Computed values

At the r²SCAN level, SSn3Ti5 in P6_3/mcm shows a ρλ figure of merit along the worst transport axis of 31.3 ×10⁻¹⁶ Ω m².
According to r²SCAN, Au4Ba2GeIn3 in P-4m2 has an absolute value of the nuclear quadrupole coupling constant of germanium of 30.0 MHz and a position of the highest-frequency peak in the germanium NQR spectrum of 5.00 MHz.
At the r²SCAN level, Ca2Ag2Sn in C2/c shows an absorptive part of the interband relative permittivity at 3 eV of 6.7 and an absorptive part of the interband relative permittivity at 5 eV of 4.4.
At the r²SCAN level, BiPtSe in P3m1 shows a spectral reflectance R(λ) at 450 nm of 61 %, a spectral reflectance R(λ) at 550 nm of 52 %, a spectral reflectance R(λ) at 633 nm of 52 % and a spectral reflectance R(λ) at 650 nm of 52 %.
According to r²SCAN, Ca4MgZn2 in R-3m has an optical dielectric constant (real part, 633 nm) of -5.9 and an imaginary dielectric function ε2(633 nm) of 6.3.
According to r²SCAN, Mg2O8Sn3 in C2/m has a VB1–VB2 splitting of 0.00 eV.
According to r²SCAN+rVV10, ordered VTe1.5Se0.5 in C2/m has a ρλ figure of merit along the worst transport axis of 61.8 ×10⁻¹⁶ Ω m² and a transport spin polarisation of -30 %.
According to r²SCAN+rVV10, C10H28ClN5O11S in C2 has a DOS effective mass md* of the conduction band of 22 m_e, a NC (300 K) of 2.6e+21 cm^-3, an energy offset of the second conduction band from the first of 1.10 eV, a hole DOS effective mass of 21 m_e, an effective density of states in the valence band at room temperature of 2.3e+21 cm^-3 and a VB1–VB2 splitting of 0.31 eV.
According to r²SCAN+U, F12K2SrV3 in C2/m has an effective mass of electrons of 14.00 m_e.
According to r²SCAN, BaGaZn2 in R-3m has a V/N of 24.6 Å^3/atom.
According to r²SCAN+rVV10, CmOBr in P4/nmm has a V/N of 20.4 Å^3/atom.
According to r²SCAN+U, V4O5F7 in P1 has a [110]-direction electron mass of 0.81 m_e.